First-principles data

In5GaP5As (P3m1) (under biaxial strain of -1% in the (11-20) plane) was studied in PBEsol (remark: without LO-TO splitting), where its highest zone-center phonon equals 361 cm⁻¹.

Within SevenNet-l3i5 (machine-learned potential), Sc2TaAsO8 (Cmmm) (remark: without LO-TO splitting) is found to have a highest zone-center phonon of 797 cm⁻¹.

Within PBEsol, ScAg4Al (F-43m) (in the unit cell of ScCu4Al) (remark: without LO-TO splitting) is found to have a highest zone-center phonon of 507 cm⁻¹.

Within PBEsol, Lu2Mn3Fe (R-3m) (remark: without LO-TO splitting) is found to have a highest zone-center phonon of 289 cm⁻¹.

CrAs2 (C2/m) (+3% strain applied along the [001] axis) was studied in PBEsol (remark: without LO-TO splitting), where its highest zone-center phonon equals 357 cm⁻¹.

Within PET-MAD-S 1.6+D3(BJ) (machine-learned potential), FrAgS (Cmcm) (remark: without LO-TO splitting) is found to have a highest zone-center phonon of 337 cm⁻¹.

RuPdSi2 (Fm-3m) was studied in MACE-MPA-0 (machine-learned potential) (remark: without LO-TO splitting), where its highest zone-center phonon equals 251 cm⁻¹.

Within PET-OMat-S (machine-learned potential), Co2AuSn2 (P3m1) (at p = 3 GPa) (remark: without LO-TO splitting) is found to have a highest zone-center phonon of 250 cm⁻¹.